{"formula": "CdClI", "case": "Br substitutional on Cl in a sheet, site fraction 1/12", "xc": "LDA", "electron affinity [eV]": 3.4}
{"formula": "Mg2GeO4", "sg": "Pbam", "case": "(010) surface, 18.0 Å film", "xc": "LDA", "electron affinity [eV]": 3.4}
{"formula": "rocksalt radium oxide", "case": "(110) facet, 10.0 Å slab", "xc": "r²SCAN", "electron affinity [eV]": 1.1}
{"formula": "orthorhombic MgLa2O4", "sg": "Cmce", "case": "(110) facet, 5.0 Å slab", "xc": "v2-sregTM", "electron affinity [eV]": 1.4}
{"formula": "tetragonal magnesium sulfide", "sg": "P4_2/mnm", "case": "(100) facet, 10.2 Å slab", "xc": "HSE", "electron affinity [eV]": 2.8}
{"formula": "rhombohedral InScO3", "sg": "R3m", "case": "(11-20) facet, 5.1 Å slab", "xc": "LDA", "electron affinity [eV]": 4.3}
{"formula": "TeO2", "sg": "Ima2", "case": "(100) surface, 10.4 Å film", "xc": "LDA", "remark": "doubtful: the cells may differ in a second way, such as a distortion that only some of them made, so their differences needn't come from the stated change", "electron affinity [eV]": 4.5}
{"formula": "Al3AsSb2", "sg": "P63mc", "case": "(10-10) surface, 3.7 Å film", "xc": "r²SCAN", "electron affinity [eV]": 3.5}